interstitial F near the a-HfO2/a-InGaZn4O7 interface (on the a-HfO2 side, 4.6 Å from interface 1, bonds to Hf: 2 at charge +1, 3 at charge -1) was studied in TASK (remark: one site in one model; shallow levels aren't counted; includes a wider rearrangement of the stack; its depth differs with its charge), where its thermodynamically stable charge state with E_F at the valence band maximum of amorphous InGaZn4O7 equals 1 e and its stable charge state with the Fermi level at the conduction band minimum of a-InGaZn4O7 equals -1 e.